{"compound": "a-In-Zn-O (cation ratio In:Zn = 1:1)", "system": "O atom (neighbours Zn at 1.90 Å (which has 4 O), Zn at 1.91 Å (4 O), Zn at 1.94 Å (4 O), Zn at 2.36 Å (5 O)), defect-free quenched configuration #5", "method": "r2SCAN ΔSCF", "remark": "not checked against measurements; a learned potential made the glass", "core-level O 1s binding-energy shift (relative to its element's mean in the defect-free film) [eV]": -0.44}
{"compound": "hydroxylated α-Al2O3(0001) (5.1 terminal OH/nm², 5.1 bridging OH/nm²)", "system": "surface O atom (bonded to 3 Al; 2.4 Å below the adsorbate-free surface's top heavy atom) beside reacted HCl (split into Cl (with no bond to the surface) and H (on O)), 0.73 nm⁻² coverage", "method": "r2SCAN ΔSCF on r2SCAN+rVV10 geometries", "remark": "its lab check passed, but had no case like this; other products may be lower", "core-level O 1s binding energy (from the vacuum level of the adsorbate-free surface, calibrated to one measured line) [eV]": 536.18, "core-level O 1s binding-energy shift (relative to the substrate's own line) [eV]": -0.35, "initial-state part of the O 1s shift (relative to the substrate's own line) [eV]": -0.67, "final-state (screening) part of the O 1s shift (relative to the substrate's own line) [eV]": 0.32}
{"compound": "rearranged form of amorphous Si3N4 with NH2 and NH, then modified (added HF: 0.9 per nm²)", "system": "recoil ejection of SiF from the surface, kick along the outward normal to the group SiF as a whole, which has 3 Si-N bonds to the surface and whose Si lies 2.60 Å below the highest atom, 1.16 nm² cell at 0 K", "method": "PBEsol on r2SCAN geometries", "remark": "not checked against measurements; a learned potential made the glass", "frozen-atom removal energy (to take neutral SiF far away with every atom frozen) [eV]": 13.04}
{"compound": "single Zn-for-Ti substitution 3.8 Å under the mixed Si–Ti termination of Ti5Si3(0001)", "method": "BEEF-vdW on rescaled rev-vdW-DF2 geometries", "remark": "the same calculation in rev-vdW-DF2 missed its lab check on pure metals", "substitution energy (Zn taken from solid Zn, Ti returned to solid Ti) [eV]": 1.61}
{"compound": "4H-SiC", "space_group": "P63mc", "system": "P on C's site next to P on Si's site, on the hexagonal site of C and the quasi-cubic site of Si, net spin 1 μB at charge +1 and 0 μB at charge 0", "method": "HISS", "remark": "one charge is never the lowest (negative U); such values missed their lab check", "emission width at 0 K (hole capture at charge 0) [eV]": 0.56}
{"compound": "cubic gallium phosphide", "space_group": "No. 216", "system": "Ga primary knock-on atom (PKA), PKA bonded to 4 P, 144-atom supercell, 0 K, recoil along [0.27 -0.77 1], 48° from the direction to a bonded neighbor, impact parameter 0.9 Å relative to the Ga atom 3.8 Å ahead", "method": "r2SCAN molecular dynamics", "farthest excursion of the struck atom (after a recoil of 6.91 eV) [Å]": 2.20, "farthest excursion of the struck atom (after a recoil of 8.29 eV) [Å]": 2.47, "farthest excursion of the struck atom (after a recoil of 9.95 eV) [Å]": 2.78, "farthest excursion of the struck atom (after a recoil of 11.9 eV) [Å]": 3.26, "farthest excursion of the struck atom (after a recoil of 13.1 eV) [Å]": 4.71, "farthest excursion of the struck atom (after a recoil of 14.3 eV) [Å]": 4.89}
{"compound": "Re adatom on bare GaN(10-10)", "method": "r2SCAN+rVV10", "remark": "a lower site may have been missed; the adatom is metastable, as it's lower once it enters or rearranges the surface", "distance to the nearest N atom (at its lowest site) [Å]": 1.88, "height above the clean surface's outermost atom (at its lowest site) [Å]": 1.10, "Bader charge (at its lowest site) [e]": 0.79, "magnitude of its Hirshfeld spin moment (at its lowest site) [μB]": 0.88}
{"compound": "fluorinated m-ZrO2(-111), F areal density 18.0 × 10¹⁴ cm⁻²", "system": "reaction Zr(OCH3)2* + 2 F* → Zr vacancy + ZrF2(OCH3)2(g) at a top Zr atom (originally bonded to 6 F; already out on the surface, 6.4 Å from its lattice site), 1.33 nm² cell of a rebuilt version of the surface", "method": "rev-vdW-DF2//r2SCAN+rVV10", "remark": "not checked against measurements; includes a rearrangement of the surface; the surface has many rebuilt forms, and lower ones may exist; the surface is metastable, as it has a lower form", "desorption energy of the etch product [eV]": 2.34}